Simulation summary

clean TiN (100) facet, tricarbonyl(cycloheptatriene)molybdenum adsorbed on a full inhibitor layer of pyridine (bound by pyridine → C5H4N* + ½ H2; 4.5 per nm²), supercell area 1.78 nm², p_gas = 10 Pa / transition-state theory on rev-vdW-DF2//r2SCAN+rVV10 (remark: not checked against measurements; its electronic state is in doubt; with estimated vibrations) / log10(equilibrium coverage) of the molecularly adsorbed species at 250 °C, as a fraction of sites and with reactions neglected -10.2
bare Ru(10-10), MoO2Cl2 adsorbed on a full inhibitor layer of (dimethylamino)trimethylsilane (bound by SiMe3(NMe2) → SiC5H14N* + ½ H2; 2.2 per nm²), less one molecule per cell,, 0.92 nm² cell / optB88-vdW//r2SCAN+rVV10 (remark: not checked against measurements; its electronic state is in doubt; r2SCAN+rVV10's magnetism here may be an artefact) / molecular adsorption energy (negative if bound) -3.66 eV
methylated amorphous SiO2 (a model of SiOCH), with 2.8 Si-CH3 and 1.4 OH per nm², hydridodimethylaluminium adsorbed on a full inhibitor layer of (dimethylamino)trimethylsilane (bound by SiMe3(NMe2) + H* → SiC3H9* + C2H7N; 0.7 per nm²), 1.45 nm² cell, gas at 10 Pa / transition-state theory on optB88-vdW//r2SCAN+rVV10 (remark: not checked against measurements; one patch of a glass that a learned potential made; the slab may have a lower form; with estimated vibrations) / log10(equilibrium coverage) of the molecularly adsorbed species at 250 °C, as a fraction of sites and with reactions neglected -6.2
hydroxylated monoclinic HfO₂(1̄11) surface with 2.3 terminal and 2.3 bridging OH groups per nm², bis(cyclopentadienyl)ruthenium adsorbed, A = 1.31 nm² per cell / r2SCAN+rVV10 (remark: the reference surface relaxed to a lower form) / adsorption-induced change in cell dipole moment, positive with the positive end outward 0.18 e Å / zero-point energy (ZPE) contribution to the adsorption energy 0.03 eV / entropy change upon adsorption within the harmonic approximation, T = 250 °C, p = 1 bar -160 J/(mol K)
bare W(110), reaction Ta(NtBu)(NMe2)3 → Ta(NtBu)(NMe2)2* + NMe2* (Ta(NtBu)(NMe2)3 = (tert-butylimido)tris(dimethylamido)tantalum) at a full inhibitor layer of aniline (bound by aniline → C6H6N* + ½ H2; 2.7 per nm²), 1.48 nm² cell, gas at 10 Pa / transition-state theory on rev-vdW-DF2//r2SCAN+rVV10 (remark: not checked against measurements; the inhibitors move aside, over an unknown barrier; with estimated vibrations) / lg(k/s⁻¹) for the reaction starting from the adsorbed state, 250 °C -5.5
Cu(100) surface with a c(2×2) half layer of Cl in fourfold hollows, reaction Ru(tmm)(CO)3 → Ru(tmm)(CO)2* + CO* (and then CO leaves to the gas; Ru(tmm)(CO)3 = tricarbonyl(trimethylenemethane)ruthenium), A = 1.01 nm² per cell / RPBE//r2SCAN+rVV10 (remark: r2SCAN+rVV10 missed its lab check on barriers; a higher saddle may lie on the way) / activation energy from the adsorbed state 1.97 eV / saddle-point energy relative to the isolated reactants 2.26 eV
β-Si3N4(0001) with 6.0 OH and 6.0 NH per nm², carrying the product of O-H* + RuCpEt(CO)2 → O-Ru(C5H5)(CO)2* + C2H6, reaction Ru(C5H5)(CO)2* + H2 → RuH(C5H5)(CO)2* + H* (with that H on an atom that held the fragment), supercell area 1.50 nm², p_gas = 10 Pa / transition-state theory on r2SCAN+rVV10 (remark: not checked against measurements; a by-product's leaving isn't counted; a product has no bond to the surface, and might desorb; other bonds change too; the slab has a lower form) / log10 of the net rate per site in s⁻¹ at 150 °C, ignoring competing reactions -13.5 / log10 of the net rate per site in s⁻¹ at 250 °C, ignoring competing reactions -10.3 / log10 of the net rate per site in s⁻¹ at 350 °C, ignoring competing reactions -8.1 / log10 of the net rate per site in s⁻¹ at 450 °C, ignoring competing reactions -6.6
amorphous Al2O3 with 7.2 F per nm², bis(ethylbenzene)molybdenum adsorbed, 2.22 nm² cell, gas at 10 Pa / transition-state theory on HSE06-D3(BJ)//r2SCAN+rVV10 (remark: not checked against measurements; a structure isn't fully relaxed; one patch of a glass that a learned potential made; the slab has a lower form) / log10(equilibrium coverage) of the molecularly adsorbed species at 250 °C, as a fraction of sites and with reactions neglected -1.9